Calculated properties

[r2SCAN+rVV10] hydroxylated monoclinic HfO2(001) surface (7.6 bridging OH/nm²), C atom (in C2H5Zn; bonded to 2 H, C and Zn) of the adsorbed product of the step O-H* + ZnEt2 → O-ZnEt* + C2H6, adsorbed at an areal density of 0.95/nm² (remark: the product may have lower forms): d_min(C–H) = 1.09 angstrom, max. C-H bond distance = 1.10 angstrom, bonded C–C distance = 1.53 angstrom, carbon–zinc bond length = 1.95 angstrom, vertical position with respect to the top non-H surface atom prior to adsorption = 2.5 angstrom